1. a-InGaZnO₄ (cooling rate 270 K/ps), O atom (bonded to 2 Ga and 1 Zn at 1.84 to 1.99 Å), non-defective cell, melt-quench realization 5: DFT (r2SCAN) (remark: such values missed their lab check; a learned potential made the glass) oxygen-17 quadrupolar coupling C_Q 4.23 MHz, asymmetry ηQ of the quadrupole coupling tensor 0.56